When the reaction SiHCl* → SiH* + Cl* (decomposition of an adsorbed fragment; the group's Cl moves to a surface Ge atom that is three or more bonds from its site) bridging neighbouring atoms of two dimers in one row (Ge and Ge) on otherwise bare Si(001)-2×1 with a single-atomic-layer Ge termination (2.36 nm² supercell) is calculated with transition-state theory on HSE06-D3(BJ)//r2SCAN+rVV10 (remark: r2SCAN+rVV10 missed its lab check on barriers; a state with two lone dangling bonds may have a lower, spin-polarized form), the log10 kIS→TS (k in s⁻¹, IS = start of the path) at 400 °C is 5.2, the log10 kIS→TS (k in s⁻¹, IS = start of the path) at 600 °C is 6.9, the log10 kIS→TS (k in s⁻¹, IS = start of the path) at 800 °C is 8.1 and the log10 kIS→TS (k in s⁻¹, IS = start of the path) at 1000 °C is 8.8.
When the etch step (*O)Si(OH)3 + H2O(g) + NH3(g) → *OH + NH3(g) + Si(OH)4(g) (H2O breaking the last Si-O back bond, with NH3 as the proton's relay; once the site has reacted with 2 H2O) on α-cristobalite SiO2(101) surface with 4.9 single silanols/nm² (cell area 1.63 nm²) is calculated with transition-state theory on RPBE//r2SCAN+rVV10 (remark: r2SCAN+rVV10 missed its lab check on barriers; the products lie above the transition state), the log10 of the elementary-step rate constant in s⁻¹ from the adsorbed state at T = 25 °C is -11.5, the log10 of the elementary-step rate constant in s⁻¹ from the adsorbed state at T = 250 °C is -1.5 and the log10 of the elementary-step rate constant in s⁻¹ from the adsorbed state at T = 600 °C is 3.8.